Computed values

With rev-vdW-DF2, we obtain for the reaction HCOOH* → HCO* + OH* on Mo(321) precovered with 2.7 CH2CHCH2 per nm² (1.11 nm² cell) (remark: this method missed its lab check on clean surfaces' barriers; any barrier to entering the layer is left out) a saddle-point energy with respect to the gaseous reactant of -1.36 eV.
With r2SCAN+rVV10//rev-vdW-DF2, we obtain for the reaction HI* → H* + I* on Ru(0001) precovered with 2.5 acac per nm² (1.59 nm² cell, acac: acetylacetonate) (remark: the same calculation in rev-vdW-DF2 missed its lab check on clean surfaces' barriers; the layer rearranges into a higher form than its reference, and a lower one may exist; a lower path, on which other bonds change too, may exist; any barrier to entering the layer is left out; the saddle is mainly another motion than the bond's breaking) a saddle-point energy with respect to the gaseous reactant of -0.16 eV.
With rev-vdW-DF2, we obtain for TiI4(ads) → TiI3(ads) + I(ads) on Al-terminated Al3Ti(110), CH3CH(CH2)CH3-precovered at 3.6 nm⁻² (1.4 nm² of surface per periodic cell) (remark: this method missed its lab check on clean surfaces' barriers; any barrier to entering the layer is left out) a saddle-point energy with respect to the gaseous reactant of 0.19 eV.
Calculations on the dissociation of adsorbed SiH4 into adsorbed SiH3 and H on Cl-covered, Si-terminated tetragonal WSi2(112) (8.0 Cl nm⁻²) (1.24 nm² of surface per periodic cell) with optB88-vdW//rev-vdW-DF2 (remark: the same calculation in rev-vdW-DF2 missed its lab check on clean surfaces' barriers; the layer has a lower arrangement that the search missed; the surface itself rearranges; counts from the reactant's rearranged layer; may include a further rebuilding of the surface) yield a saddle-point energy with respect to the gaseous reactant of 1.47 eV and a transition-state energy relative to that on the clean surface, both referenced to the gas phase of 1.20 eV.
Calculations on (CH3)2NNH2* → CH3N(CH2)NH2* + H* on EtCp-precovered Rh(111) (1.9 EtCp/nm²) (1.57 nm² of surface per periodic cell) with r2SCAN+rVV10//rev-vdW-DF2 (remark: the same calculation in rev-vdW-DF2 missed its lab check on clean surfaces' barriers; any barrier to entering the layer is left out; the slab's lower magnetic state isn't used) yield a saddle-point energy with respect to the gaseous reactant of -0.63 eV.
With RPBE//rev-vdW-DF2, we obtain for the reaction NiCl2* → NiCl* + Cl* on Ni/Si-terminated NiSi(111) precovered with 6.9 Cl per nm² (1.16 nm² of surface per periodic cell) (remark: the saddle has no imaginary mode on a rigid slab; the layer rearranges into a higher form than its reference, and a lower one may exist) a saddle-point energy with respect to the gaseous reactant of -0.22 eV and a transition-state energy relative to that on the clean surface, both referenced to the gas phase of 2.55 eV.
With r2SCAN+rVV10//rev-vdW-DF2, we obtain for the reaction Ir(EtCp)(chd)* → Ir(cyclo[CH2CHCHCHCHCH])(EtCp)* + H* on Ir(111) precovered with 5.0 O per nm² (1.61 nm² cell, chd: 1,3-cyclohexadiene) (remark: the same calculation in rev-vdW-DF2 missed its lab check on clean surfaces' barriers; any barrier to entering the layer is left out) a saddle-point energy with respect to the gaseous reactant of -1.18 eV.
Calculations on the reaction Cu(dmap)2* → Cu(dmap)* + dmap* on Al-terminated θ-CuAl2(001) precovered with 21.9 Cu per nm² (1.83 nm² cell, dmap: 1-dimethylamino-2-propoxide) with optB88-vdW//rev-vdW-DF2 (remark: the same calculation in rev-vdW-DF2 missed its lab check on clean surfaces' barriers; the layer has a lower arrangement that the search missed; the saddle has no imaginary mode on a rigid slab; the layer rearranges into a lower form than its reference; the layer is metastable) yield a saddle-point energy with respect to the gaseous reactant of -4.05 eV.
Calculations on the reaction Ru(dmbd)(CO)3* → Ru(CO)3* + dmbd* on Al-terminated RuAl(100) precovered with 14.9 Al per nm² (1.61 nm² cell, dmbd: 2,3-dimethylbutadiene) with rev-vdW-DF2 (remark: this method missed its lab check on clean surfaces' barriers; the barrier may be far too high, as the path may not begin at the reactant's lowest pose; the layer is metastable; only an estimate, as no saddle converged; further bonds break past the saddle) yield a saddle-point energy with respect to the gaseous reactant of -0.74 eV.
With optB88-vdW//rev-vdW-DF2, we obtain for the decomposition of adsorbed SiH2I2 to adsorbed SiHI2 and adsorbed H on silicon-terminated C54 TiSi2(111) with 15.4 preadsorbed fluorine atoms per square nanometer (1.36 nm² of surface per periodic cell) (remark: the same calculation in rev-vdW-DF2 missed its lab check on clean surfaces' barriers; the layer has a lower arrangement that the search missed; the surface itself rearranges; counts from the reactant's rearranged layer; the top may be too high, as its layer is in a higher form than the reactant's; may include a further rebuilding of the surface) a saddle-point energy with respect to the gaseous reactant of 0.67 eV.
Calculations on SiH3Cl(ads) → SiH2Cl(ads) + H(ads) on Si-terminated NiSi2(111), CO-precovered at 7.8 nm⁻² (1.15 nm² of surface per periodic cell) with RPBE//rev-vdW-DF2 (remark: the layer has a lower arrangement that the search missed; the surface itself rearranges; counts from the reactant's rearranged layer; the layer is metastable) yield a saddle-point energy with respect to the gaseous reactant of 1.60 eV and a transition-state energy relative to that on the clean surface, both referenced to the gas phase of 0.84 eV.